Compound & Space group & Functional & Result \\
\hline
InSe3 & P1, triclinic & r²SCAN+rVV10 & elastic constant (C11) 49.4 GPa; elastic constant (C12) 11.4 GPa; elastic constant (C13) 4.2 GPa; elastic constant (C22) 37.8 GPa; elastic constant (C23) 3.2 GPa; elastic constant (C33) 59.0 GPa \\
RbAgVTe3 & P2_1/m, monoclinic & r²SCAN+rVV10 & sizes of spin moments (with spin-orbit coupling, V) 1.80 μB; sizes of spin moments (with spin-orbit coupling, Te) 0.13 μB \\
BaPd2GaSb & P4/nmm, tetragonal & r²SCAN & unscreened plasma energy of free electrons 3.92 eV; least unscreened plasma energy over polarisations 3.75 eV; lowest plasmon 12.04 eV; plasmonic quality −ε1/ε2 at 633 nm 0.74; sunlight absorbed by an opaque piece 41 %; daylight through a 10 nm film 48 % \\
Y3ScIr4 & P4/mmm, tetragonal & r²SCAN & field gradient Vzz (Sc) -0.21 ×10²¹ V/m²; field gradient's asymmetry (Sc) 0.00; quadrupole coupling size (Sc) 1.10 MHz; highest NQR line (Sc) 0.235 MHz \\